When Ru-site Mg in amorphous Ru80P20 (site-averaged) is calculated with DFT-r2SCAN (remark: not checked against measurements; a learned potential made the glass; other atoms move most in some hops; some hops end in hardly any well; only 2 sites gave a value; sites were chosen for an easy hop of the host's atom), the E_m (hop into adjacent Ru vacancy) is 0.39 eV.